Simulation summary

ZnSn3S4 (R3m) by r2SCAN+rVV10 => density 4.45 g cm⁻³, cohesive energy (E<sub>coh</sub>) 3.53 eV/atom
ZrNbRu<sub>2</sub> (Fm-3m, cubic) by DFT (r2SCAN) => largest atomic magnetic moment 0.18 μ_B, magnetisation μ<sub>0M</sub> 0.05 T, absolute spin polarisation at the Fermi level 41 %, energy by which FM order is favored over the best competing order 1 meV per magnetic atom